First-principles data

A neutral Sc-on-In antisite defect in ScInAl6N8 (No. 156) (64-atom supercell) was studied in DFT (r2SCAN), where its mean outward displacement of first-shell atoms from the defect site equals -0.044 Å and its max. displacement of host atoms equals 0.057 Å.